formula	symmetry	theory	result
CuInO(AsO4)	No. 62	PET-OMat, harmonic, on a structure that the potential relaxed and DFT didn't	minimum optical mode frequency at Γ from a machine-learning force field (MLFF, imaginary modes negative) 20 1/cm; highest zone-centre mode wavenumber from an ML force field neglecting LO/TO splitting 861 1/cm; lowest phonon frequency at cell-doubling wavevectors from a machine-learning potential (negative if imaginary) 25 1/cm; imaginary soft-mode frequency from an ML potential (most negative value, 0 if none) 0 1/cm; highest phonon frequency from a machine-learned interatomic potential 868 1/cm; MLIP-predicted mean phonon wavenumber 344 1/cm
Ti2SnO5	No. 12	PET-MAD, harmonic, on a structure that the potential relaxed and DFT didn't	minimum optical mode frequency at Γ from a machine-learning force field (MLFF, imaginary modes negative) 56 1/cm; highest zone-centre mode wavenumber from an ML force field neglecting LO/TO splitting 751 1/cm; lowest phonon frequency at cell-doubling wavevectors from a machine-learning potential (negative if imaginary) -38 1/cm; imaginary soft-mode frequency from an ML potential (most negative value, 0 if none) -38 1/cm; highest phonon frequency from a machine-learned interatomic potential 789 1/cm
Cu2MnTiO6	No. 10	PET-OMat, harmonic, on a structure that the potential relaxed and DFT didn't	minimum optical mode frequency at Γ from a machine-learning force field (MLFF, imaginary modes negative) -17 1/cm; highest zone-centre mode wavenumber from an ML force field neglecting LO/TO splitting 770 1/cm; lowest phonon frequency at cell-doubling wavevectors from a machine-learning potential (negative if imaginary) -18 1/cm; imaginary soft-mode frequency from an ML potential (most negative value, 0 if none) -18 1/cm; highest phonon frequency from a machine-learned interatomic potential 773 1/cm
Ga(CO3)F	No. 62	PET-MAD, harmonic, on a structure that the potential relaxed and DFT didn't	minimum optical mode frequency at Γ from a machine-learning force field (MLFF, imaginary modes negative) 50 1/cm; highest zone-centre mode wavenumber from an ML force field neglecting LO/TO splitting 1575 1/cm; lowest phonon frequency at cell-doubling wavevectors from a machine-learning potential (negative if imaginary) 46 1/cm; imaginary soft-mode frequency from an ML potential (most negative value, 0 if none) 0 1/cm; highest phonon frequency from a machine-learned interatomic potential 1611 1/cm; MLIP-predicted mean phonon wavenumber 536 1/cm
SrCu4O3	No. 8	PET-MAD, harmonic, on a structure that the potential relaxed and DFT didn't	minimum optical mode frequency at Γ from a machine-learning force field (MLFF, imaginary modes negative) 47 1/cm; highest zone-centre mode wavenumber from an ML force field neglecting LO/TO splitting 613 1/cm; lowest phonon frequency at cell-doubling wavevectors from a machine-learning potential (negative if imaginary) 20 1/cm; imaginary soft-mode frequency from an ML potential (most negative value, 0 if none) 0 1/cm; highest phonon frequency from a machine-learned interatomic potential 625 1/cm; MLIP-predicted mean phonon wavenumber 251 1/cm
Pb2ZrO5	P21/c	PET-MAD, harmonic, on a structure that the potential relaxed and DFT didn't	minimum optical mode frequency at Γ from a machine-learning force field (MLFF, imaginary modes negative) 29 1/cm; highest zone-centre mode wavenumber from an ML force field neglecting LO/TO splitting 720 1/cm; lowest phonon frequency at cell-doubling wavevectors from a machine-learning potential (negative if imaginary) 16 1/cm; imaginary soft-mode frequency from an ML potential (most negative value, 0 if none) 0 1/cm; highest phonon frequency from a machine-learned interatomic potential 720 1/cm; MLIP-predicted mean phonon wavenumber 286 1/cm
NdHfAl2	No. 166	PET-OMat, harmonic, on a structure that the potential relaxed and DFT didn't	minimum optical mode frequency at Γ from a machine-learning force field (MLFF, imaginary modes negative) 26 1/cm; highest zone-centre mode wavenumber from an ML force field neglecting LO/TO splitting 413 1/cm; lowest phonon frequency at cell-doubling wavevectors from a machine-learning potential (negative if imaginary) 10 1/cm; imaginary soft-mode frequency from an ML potential (most negative value, 0 if none) 0 1/cm; highest phonon frequency from a machine-learned interatomic potential 413 1/cm; MLIP-predicted mean phonon wavenumber 163 1/cm
TiInC	No. 59	PET-MAD, harmonic, on a structure that the potential relaxed and DFT didn't	minimum optical mode frequency at Γ from a machine-learning force field (MLFF, imaginary modes negative) 2 1/cm; highest zone-centre mode wavenumber from an ML force field neglecting LO/TO splitting 647 1/cm; lowest phonon frequency at cell-doubling wavevectors from a machine-learning potential (negative if imaginary) 1 1/cm; highest phonon frequency from a machine-learned interatomic potential 703 1/cm
AlNbMoO7	No. 18	PET-MAD, harmonic, on a structure that the potential relaxed and DFT didn't	minimum optical mode frequency at Γ from a machine-learning force field (MLFF, imaginary modes negative) -144 1/cm; highest zone-centre mode wavenumber from an ML force field neglecting LO/TO splitting 956 1/cm; lowest phonon frequency at cell-doubling wavevectors from a machine-learning potential (negative if imaginary) -144 1/cm; imaginary soft-mode frequency from an ML potential (most negative value, 0 if none) -144 1/cm; highest phonon frequency from a machine-learned interatomic potential 961 1/cm
Pt9Si	No. 63	PET-OMat, harmonic, on a structure that the potential relaxed and DFT didn't	minimum optical mode frequency at Γ from a machine-learning force field (MLFF, imaginary modes negative) 28 1/cm; highest zone-centre mode wavenumber from an ML force field neglecting LO/TO splitting 365 1/cm; lowest phonon frequency at cell-doubling wavevectors from a machine-learning potential (negative if imaginary) 15 1/cm; imaginary soft-mode frequency from an ML potential (most negative value, 0 if none) 0 1/cm; highest phonon frequency from a machine-learned interatomic potential 365 1/cm; MLIP-predicted mean phonon wavenumber 128 1/cm
NiHf2O6	No. 150	PET-MAD, harmonic, on a structure that the potential relaxed and DFT didn't	minimum optical mode frequency at Γ from a machine-learning force field (MLFF, imaginary modes negative) 81 1/cm; highest zone-centre mode wavenumber from an ML force field neglecting LO/TO splitting 761 1/cm; lowest phonon frequency at cell-doubling wavevectors from a machine-learning potential (negative if imaginary) 55 1/cm; imaginary soft-mode frequency from an ML potential (most negative value, 0 if none) 0 1/cm; highest phonon frequency from a machine-learned interatomic potential 783 1/cm; MLIP-predicted mean phonon wavenumber 380 1/cm
Ag2CuSbO4	No. 14	PET-MAD, harmonic, on a structure that the potential relaxed and DFT didn't	minimum optical mode frequency at Γ from a machine-learning force field (MLFF, imaginary modes negative) 62 1/cm; highest zone-centre mode wavenumber from an ML force field neglecting LO/TO splitting 748 1/cm; lowest phonon frequency at cell-doubling wavevectors from a machine-learning potential (negative if imaginary) 31 1/cm; imaginary soft-mode frequency from an ML potential (most negative value, 0 if none) 0 1/cm; highest phonon frequency from a machine-learned interatomic potential 752 1/cm; MLIP-predicted mean phonon wavenumber 287 1/cm
Ca2CuIn	Pnma	PET-MAD, harmonic, on a structure that the potential relaxed and DFT didn't	minimum optical mode frequency at Γ from a machine-learning force field (MLFF, imaginary modes negative) 53 1/cm; highest zone-centre mode wavenumber from an ML force field neglecting LO/TO splitting 187 1/cm; lowest phonon frequency at cell-doubling wavevectors from a machine-learning potential (negative if imaginary) -36 1/cm; imaginary soft-mode frequency from an ML potential (most negative value, 0 if none) -36 1/cm; highest phonon frequency from a machine-learned interatomic potential 195 1/cm
AlTa3N6	C2/m	a learned potential, harmonic, on a structure that the potential relaxed and DFT didn't	minimum optical mode frequency at Γ from a machine-learning force field (MLFF, imaginary modes negative) 44 1/cm; highest zone-centre mode wavenumber from an ML force field neglecting LO/TO splitting 1005 1/cm; lowest phonon frequency at cell-doubling wavevectors from a machine-learning potential (negative if imaginary) 25 1/cm; imaginary soft-mode frequency from an ML potential (most negative value, 0 if none) 0 1/cm; highest phonon frequency from a machine-learned interatomic potential 1014 1/cm; MLIP-predicted mean phonon wavenumber 422 1/cm
Cr2Mo2Te5	No. 2	PET-OMat, harmonic, on a structure that the potential relaxed and DFT didn't	minimum optical mode frequency at Γ from a machine-learning force field (MLFF, imaginary modes negative) 18 1/cm; highest zone-centre mode wavenumber from an ML force field neglecting LO/TO splitting 252 1/cm; lowest phonon frequency at cell-doubling wavevectors from a machine-learning potential (negative if imaginary) 9 1/cm; imaginary soft-mode frequency from an ML potential (most negative value, 0 if none) 0 1/cm; highest phonon frequency from a machine-learned interatomic potential 252 1/cm; MLIP-predicted mean phonon wavenumber 135 1/cm
MgNi5As4	No. 105	PET-MAD, harmonic, on a structure that the potential relaxed and DFT didn't	minimum optical mode frequency at Γ from a machine-learning force field (MLFF, imaginary modes negative) 58 1/cm; highest zone-centre mode wavenumber from an ML force field neglecting LO/TO splitting 322 1/cm; lowest phonon frequency at cell-doubling wavevectors from a machine-learning potential (negative if imaginary) 34 1/cm; imaginary soft-mode frequency from an ML potential (most negative value, 0 if none) 0 1/cm; highest phonon frequency from a machine-learned interatomic potential 326 1/cm; MLIP-predicted mean phonon wavenumber 178 1/cm